Within r2SCAN, La3Mg2Co (space group Cmmm) is found to have an absolute value of the nuclear quadrupole coupling constant of cobalt of 41.3 MHz and a Co NQR frequency ν_NQR (highest line) of 8.84 MHz.
BaCaLa2Co (space group No. 123) was studied in r2SCAN, where its absolute value of the nuclear quadrupole coupling constant of calcium equals 5.49 MHz, its Ca NQR frequency ν_NQR (highest line) equals 1.18 MHz, its EFG tensor eigenvalue V_zz for La equals 3.52 ×10²¹ V/m², its asymmetry parameter η of the La EFG tensor equals 0.46, its absolute value of the nuclear quadrupole coupling constant of lanthanum equals 17.5 MHz and its La NQR frequency ν_NQR (highest line) equals 3.67 MHz.